Simulation summary

Task: estimate the r2SCAN+rVV10 result for a Xe atom (bonded to 2 F) of intact adsorbed XeF2 on bare monoclinic-phase HfO2 (001) substrate (adsorption density 0.95 nm⁻²) (remark: the surface is metastable, as it has a lower form; at best metastable, as a reacted form is lower).
Answer: smallest bonded Xe–F distance 1.97 Å, longest Xe–F bond length 2.11 Å and z coordinate relative to the highest non-hydrogen atom of the slab without adsorbate 2.5 Å